Q: What does r2SCAN give for IrLa₂ (Cmc2₁)?
A: The net magnetic moment μ is 0.0 μB/atom.

Task: estimate the r2SCAN result for Ba6RhAu2In (R3).
Answer: net magnetic moment μ 0.0 μB/atom

Q: What does r2SCAN give for BiNaRbF₆ (P3̄1c)?
A: The net magnetic moment μ is 0.0 μB/atom.

Task: estimate the r2SCAN+rVV10 result for C6H3ClN3S2Se2 (P212121).
Answer: net magnetic moment μ 0.0 μB/atom

Q: What does r2SCAN give for Sr5Ge2Bi (I4/mcm)?
A: The net magnetic moment μ is 0.0 μB/atom.

Task: estimate the r2SCAN result for Ce₃LaB₂₄ (P4/mmm).
Answer: net magnetic moment μ 0.0 μB/atom

Task: estimate the PBE0 result for fcc Ir (Fm-3m).
Answer: net magnetic moment μ 0.0 μB/atom

Q: What does r2SCAN give for AlY₃O (Cmcm)?
A: The net magnetic moment μ is 0.0 μB/atom.